Calculated properties

- MgCd2Se2Te (space group Imm2), on the lattice of MgZn2Se2Te: r2SCAN0 calculated electronic band gap 3.3 eV